formula & system & theory & remark & result \\
\hline
free-standing Hf0.5Zr0.5O2 slab (parent phase: monoclinic P21/c, orientation: (111), cation layers: 5) & Hf and Zr ordered on alternate planes, bare slab biaxially strained by -1.5% & r2SCAN+rVV10 & not checked against measurements; the k-mesh can miss a band edge & ionization energy (IE) on the side with the higher vacuum energy 7.26 eV; IE (lower-E_vac face) 7.23 eV; electron affinity E_ea of the termination with the higher vacuum energy 2.94 eV; electron affinity (EA) on the lower-vacuum-level side 2.91 eV; theoretical E_g (counting any surface states) 4.3 eV \\
free-standing (101) slab of tetragonal (P42/nmc) HfO2 with 5 cation layers & Miller indices referred to a 3.6 × 3.6 × 5.2 Å cell, 2 H2O adsorbed per 45 Å² surface cell on each side & one-shot HSE06 on r2SCAN+rVV10 orbitals and geometries & not checked against measurements; it may have no barrier to the lower form; sensitive to the arrangement of H; only metastable; the k-mesh can miss a band edge & two-surface average ionization energy (IE) 7.70 eV; average electron affinity (EA) of the top and bottom surfaces 1.60 eV; theoretical E_g (counting any surface states) 6.1 eV \\
polar o-phase (Pca21) ZrO2 (001) film with 3 layers of metal ions and vacuum on both sides & polar axis: c, cell area: 27 Å², adsorbed H2O: 2 per face, H⁺ moved from positive to negative face: 1 & HSE06 on r2SCAN+rVV10 geometries & this method missed its lab check; sensitive to the arrangement of H; the k-mesh can miss a band edge & ionisation energy I from bulk E_v at the surface with positive bound charge 6.91 eV; bulk-based ionization potential (IP) of the negative polar face 6.53 eV \\